{"formula": "alpha-cristobalite SiO₂ (101) surface, single silanol coverage 4.9 /nm²", "case": "reaction O-Sb(OEt)2* + Te(SiMe3)2 → O-Sb(OEt)(Te(SiMe3))* + SiMe3(OEt) (ligand swap with a co-reactant; following O-H* + Sb(OEt)3 → O-Sb(OEt)2* + EtOH; the grafted Sb is bonded to one O of the surface), 1.63 nm² cell", "xc": "RPBE//r²SCAN+rVV10", "remark": "not checked against measurements; includes a rearrangement after desorption", "energy required to desorb the gaseous product [eV]": -1.45}
{"formula": "pristine (11̄02) facet of α-Al₂O₃", "case": "etch step *OH + *OH → *O + H2O(g) (H2O forming from OH and a neighbouring OH; once the site has reacted with 2 HBr), 1.22 nm² cell", "xc": "RPBE//r²SCAN+rVV10", "remark": "not checked against measurements; includes a rearrangement after desorption", "E_des of the gaseous product [eV]": 1.03}
{"formula": "(0001) face of beta-Si₃N₄ carrying 6.0 NH₂ and 6.0 NH groups per square nanometer", "case": "etch step (*N)2(*NH)Si(OH) + H2O(g) + NH3(g) → (*N)(*NH)Si(OH)2 + *NH + NH3(g) (H2O breaking the Si-N back bond (to *N), with NH3 as the proton's relay), 1.50 nm² cell", "xc": "rev-vdW-DF2//r²SCAN+rVV10", "remark": "not checked against measurements; a better way to the gas may need less", "E_des of the gaseous product [eV]": 0.28}